Simulation summary

Mo$_{3}$Al$_{8}$ [C2/m, monoclinic], In-on-Al substitution (In$_\text{Al}$) (site 1 of 4), 1 in 24
functional: r2SCAN
substitution energy E$_{sub}$: 1.24 eV

CeOs$_{4}$P$_{12}$ [Im$\bar{3}$, cubic], Ge-on-P substitution (Ge$_\text{P}$), 1 in 24
functional: PBE
remark: doubtful: it includes the strain energy of another functional's geometry
substitution energy E$_{sub}$: 1.65 eV

Ta$_{2}$Se [P4/nmm, tetragonal], Hf-on-Ta substitution (Hf$_\text{Ta}$) (8-fold site), 1 in 16
functional: r2SCAN+rVV10
remark: doubtful: it includes the strain energy of another functional's geometry
substitution energy E$_{sub}$: -1.20 eV

ordered Mg$_{0.75}$Zn$_{0.25}$O [C2/m, monoclinic], Cu-on-Zn substitution (Cu$_\text{Zn}$), 1 in 4
functional: SevenNet-l3i5 (machine-learned potential)
substitution energy E$_{sub}$: 2.03 eV

ordered CdS$_{0.4}$Se$_{0.2}$Te$_{0.4}$ [Cm, monoclinic], Br-on-Te substitution (Br$_\text{Te}$) (site 2 of 2), 1 in 6
functional: LDA
remark: doubtful: it includes the strain energy of another functional's geometry
substitution energy E$_{sub}$: -0.25 eV

hexagonal La2O3 [P-3m1], Y substituting for La, 1 in 12
functional: r2SCAN
substitution energy E$_{sub}$: -0.10 eV

ordered CdSe$_{0.5}$Te$_{0.5}$ [P3m1, trigonal], As-on-Se substitution (As$_\text{Se}$), 1 in 9
functional: LDA
substitution energy E$_{sub}$: 1.62 eV

Sn5SSe9 [P3m1], Cl substituting for Se (site 8 of 9), 1 in 27
functional: PBE+D3(BJ)
substitution energy E$_{sub}$: -0.70 eV

6R-CaSi$_{2}$ [R$\bar{3}$m, rhombohedral], Sr-on-Ca substitution (Sr$_\text{Ca}$), 1 in 8
functional: SCAN
remark: doubtful: it includes the strain energy of another functional's geometry
substitution energy E$_{sub}$: 0.15 eV

rock-salt PbTe, Al-on-Pb substitution (Al$_\text{Pb}$), 1 in 16
functional: SevenNet-l3i5 (machine-learned potential)
substitution energy E$_{sub}$: 0.72 eV

CdSnSi2O7 [C2], In substituting for Si, 1 in 6
functional: PBEsol
remark: doubtful
substitution energy E$_{sub}$: 6.97 eV

ordered Sn$_{0.25}$Ge$_{0.75}$S$_{0.25}$Se$_{0.75}$ [Pm, monoclinic], Ga-on-Ge substitution (Ga$_\text{Ge}$) (next to 1 S and 2 Se), 1 in 12
functional: r2SCAN
remark: doubtful: it includes the strain energy of another functional's geometry
substitution energy E$_{sub}$: 0.02 eV

sulvanite-type Cu$_{3}$NbS$_{4}$, Ta-on-Nb substitution (Ta$_\text{Nb}$), 1 in 4
functional: PBEsol
substitution energy E$_{sub}$: -0.03 eV

AgBiS [Pnma, orthorhombic], Se-on-S substitution (Se$_\text{S}$), 1 in 8
functional: LDA
remark: doubtful: it includes the strain energy of another functional's geometry
substitution energy E$_{sub}$: 0.29 eV

BiTe [P-3m1], Sn substituting for Bi (site 1 of 3), 1 in 18
functional: PET-OMat-S (machine-learned potential)
remark: doubtful: it includes the strain energy of another functional's geometry
substitution energy E$_{sub}$: -0.23 eV

bcc Fe [Im-3m], Mo substituting for Fe, 1 in 32
functional: PBEsol
remark: doubtful
substitution energy E$_{sub}$: 0.08 eV

ZrTiS4 [P-3m1], Br substituting for S (next to 3 Zr), 1 in 16
functional: MACE-MPA-0+D3(BJ) (machine-learned potential)
substitution energy E$_{sub}$: -0.36 eV

Na2CdSiO4 [C2221], Ga substituting for Si, 1 in 4
functional: r2SCAN
substitution energy E$_{sub}$: 6.19 eV

ordered Mg$_{0.25}$Zn$_{0.5}$Hg$_{0.25}$Se [Pmm2, orthorhombic], Cl-on-Se substitution (Cl$_\text{Se}$) (next to 2 Hg and 2 Zn), 1 in 16
functional: LDA
remark: doubtful: it includes the strain energy of another functional's geometry
substitution energy E$_{sub}$: 0.33 eV

NiCu$_{2}$ [Fm$\bar{3}$m, cubic], Mn-on-Ni substitution (Mn$_\text{Ni}$), 1 in 8
functional: PET-OMat-S (machine-learned potential)
substitution energy E$_{sub}$: 0.26 eV

ordered In$_{0.5}$Ga$_{0.25}$Al$_{0.25}$As$_{0.5}$P$_{0.5}$ [P1, triclinic], Sn-on-In substitution (Sn$_\text{In}$) (site 1 of 4), 1 in 8
functional: PET-MAD-S 1.6+D3(BJ) (machine-learned potential)
substitution energy E$_{sub}$: 0.58 eV

Mg$_{2}$Al$_{5}$ [I4/mmm, tetragonal], Ag-on-Mg substitution (Ag$_\text{Mg}$), 1 in 10
functional: PBE
remark: doubtful: it includes the strain energy of another functional's geometry
substitution energy E$_{sub}$: -0.21 eV

Si$_{4}$GeC$_{3}$ [P$\bar{4}$3m, cubic], N-on-C substitution (N$_\text{C}$), 1 in 12
functional: PBEsol
substitution energy E$_{sub}$: -1.29 eV

β-Si3N4 [P63/m], Ge substituting for Si, 1 in 12
functional: PBEsol
remark: doubtful: it includes the strain energy of another functional's geometry
substitution energy E$_{sub}$: 2.77 eV